DFT results

1. a-Al₂O₃ (7.2 OH/nm²), surface Al atom (bonded to 4 O; 3.0 Å below the adsorbate-free surface's top heavy atom) beside reacted ZrCp(NMe2)3 (turned into C11H24N3Zr (with H from the slab, on O)), surface coverage 0.45 nm⁻²: r2SCAN on r2SCAN+rVV10 geometries (remark: one small patch, and a learned potential made the glass; the surface is metastable, as it has a lower form; other products may be lower) ground-state QTAIM charge of Al 2.48 e, final-state Bader charge of Al, including the core-hole charge 2.94 e
2. 2H-aluminum nitride, antisite aluminum on the nitrogen sublattice, charge +4, atom: Al with 4 N at 2.05 to 2.14 Å and 5 Al at 2.45 to 2.49 Å, part of the defect: r2SCAN (remark: metastable, as the same atoms form a lower defect) Al Bader charge q (ground state) 1.23 e, change in Al Bader charge relative to the perfect crystal -1.17 e